Calculated properties

compound & space group & system & method & remark & result \\
\hline
amorphous GaZnO_x (Ga/Zn = 1/1) & - & Ga atom (bonded to 5 O at 1.88 to 1.97 Å), undefected host, quenched structure no. 8 & r²SCAN with semicore states & such values missed their lab check; a learned potential made the glass & quadrupole interaction constant C_Q of the ⁷¹Ga nucleus 15.5 MHz \\
LaCl3(10-10) slab & - & reaction La(CF3COO)* + Cl* + CF3COOH(g) → La(CF3COO)2* + HCl(g) at a top La atom (originally bonded to 8 Cl), 1.96 nm² surface cell & HSE06-D3(BJ)//r²SCAN+rVV10 & not checked against measurements & reaction energy of ligand uptake -0.02 eV \\
AlN(10-10) with Al-NH2 and N-H surface groups, one on each top Al and N atom & - & reaction N-H* + AlCl3 → N-AlCl2* + HCl (first ligand exchange), 0.93 nm² surface cell & r²SCAN+rVV10 & this method missed its lab check on barriers; the path ends above the lowest product, and the step's own rise may be far lower & overall barrier height, largest energy difference between any state and a later, higher one, counting desorption 1.47 eV \\
shorted PbTiO3 FeCAP (P4mm phase, (001) orientation) with SrO-terminated SrRuO3(001) on both sides & - & 17 cation planes thick, ending in TiO2, cubic perovskite SrRuO3 strained to fit the film, abrupt single-domain model, with Nb in place of all the outermost cations at its top interface, polarized away from the top interface, reached by spontaneous reversal from the opposite polarity, planes counted from the interface that the polarization points away from & r²SCAN+rVV10 & not checked against measurements & out-of-plane polar cation–anion displacement in cation layer 7 0.30 Å; out-of-plane polar cation–anion displacement in cation layer 8 0.41 Å; out-of-plane polar cation–anion displacement in cation layer 9 0.31 Å; out-of-plane polar cation–anion displacement in cation layer 10 0.40 Å; out-of-plane polar cation–anion displacement in cation layer 11 0.30 Å; out-of-plane polar cation–anion displacement in cation layer 12 0.39 Å \\
clean Cu2O(111) & - & etch step *Cu + *OH + HBr(g) → *Cu-Br + H2O(g) (HBr turning OH into H2O; once the site has reacted with 1 HBr), 1.24 nm² surface cell & r²SCAN+rVV10 & the saddle covers only a later part of the step; the surface is metastable, as it has a lower form & ZPE correction to E_a (adsorbed state → TS) -0.01 eV; change in zero-point energy from the separated reactants to the transition state -0.01 eV \\
C & Fd-3m & O on C's site next to a vacancy of C, in its lowest form at each charge & DFT (r2SCAN) & - & minimum principal component of the elastic dipole tensor for q = 0 (positive = expansive) -0.4 eV; middle principal value of the elastic dipole tensor P_ij at q = 0 (positive = expands the crystal) -0.4 eV; largest principal value of the elastic dipole tensor in charge state 0 (positive for lattice expansion) 6.2 eV \\
α-cristobalite SiO2(101) with 4.9 single silanols per nm² & - & Si atom (in C4H12NO3Si; bonded to O, N and C, and to O of the surface) of the adsorbed product of the step O-SiMe2(NMe2)* + O3 → O-SiMe(NMe2)(OOOMe)* (earlier: SiMe2(NMe2)2 binds at O-H and loses NMe2 as HNMe2), coverage 0.61 per nm² & HSE06 ΔSCF on r²SCAN+rVV10 geometries & its lab check passed, but had no case like this; the product may have lower forms & Si 2p3/2 binding energy (referenced to the vacuum level of the adsorbate-free surface, calibrated to one measured line) 107.46 eV; Si 2p3/2 relative binding energy (substrate line set to zero) -1.23 eV \\
pristine monoclinic ZrO2(-111) & - & F atom (bonded to W; F-W 1.85 Å) of intact adsorbed WF6, surface coverage 0.75 nm⁻² & HSE06 ΔSCF on r²SCAN+rVV10 geometries & not checked against measurements; at best metastable, as a reacted form is lower; less sure, as electrons probably drifted into a level that the hole pulls down & F 1s core-level shift (CLS) from the line of F bound to W in gas-phase WF6 -2.80 eV \\
bare hexagonal La2O3(0001) & - & Cl atom (bonded to Hf, and to 2 La of the surface) of intact adsorbed HfCl4, coverage 0.83 per nm² & r²SCAN+rVV10 & - & Cl-Hf bond distance 2.54 Å; smallest r(Cl–La) to a substrate atom 3.20 Å; d_max(Cl–La_surf) 3.32 Å; height z (z = 0 at the top heavy atom of the adsorbate-free surface) 1.9 Å \\
zero-bias MIM junction of FE Hf0.5Zr0.5O2(001) (Pca2_1) with Cr(110) on both sides & - & 8 cation planes thick, ordered alloy, bcc Cr strained to fit the film, abrupt single-domain model, polarization counted from cubic fluorite, at the interface that the polarization points away from & r²SCAN+rVV10 & not checked against measurements; the electrode is strained by up to 5.4% & d(outermost film cations–first electrode plane) 2.71 Å; corrugation of the electrode plane nearest the film 0.30 Å; total Bader charge in the interface-side half of the electrode slab 3.56 e/nm²; mean QTAIM charge of the outermost O atoms in the film -1.30 e; maximum O–cation rumpling at the film's termination (positive for O outward) 1.41 Å \\
a shorted capacitor of wurtzite AlN (0001) between Ti-ended TiN(111) electrodes & - & 8 cation planes thick, rock-salt TiN strained to fit the film, abrupt single-domain model, with 1/3 N added for each outermost cation at its top interface, at the top electrode & PBEsol with a finer k-mesh on r²SCAN+rVV10 geometries & the same calculation in r2SCAN+rVV10 missed its lab check; includes any change in the interface's bonding & electron barrier with polarization pointing away from the electrode minus that with it pointing toward the electrode -0.09 eV \\
(La, Sc)-codoped ZrO2 in the antipolar Pbca structure (6.25% and 6.25% cation substitution, respectively, with compensating vacancies at 3.12% of O sites) & - & unstressed, disorder represented by a single Zr28La2Sc2O62 quasirandom cell & r²SCAN+rVV10 & - & effective CN of O 3.3; mean bond length of oxygen atoms 2.147 Å \\